the aqueous cleavage of the Ga-As bond of GaCl2(H2O)-AsH2 (a cluster model of GaAs) by OH⁻, 3 further explicit waters, etchant at 1 mol/L, an alternative to the lowest path found, hydrolysis by r²SCAN-D4/SMD//B3LYP-D4 (remark: this method missed its lab check; the metal has fewer neighbors than in many solids, so may react far more easily than its film; the metal may hold too few waters; ωB97M-V's barriers on metals are below measured ones) → ΔG‡(25 °C, largest rise from reactants or any earlier minimum) 123.5 kJ mol⁻¹
aqueous Si-Sn oxidation by CH3CO3H (SiGeSn cluster model: SiH₂(OH)-SnH₃), 3 additional explicit water molecules, 1 M etchant, stepwise oxidation, alternative to the lowest pathway found by ωB97M-V/C-PCM//B3LYP-D4 (remark: this method missed its lab check; the vibrations don't confirm a saddle) → ΔG‡(25 °C, largest rise from reactants or any earlier minimum) 89.8 kJ mol⁻¹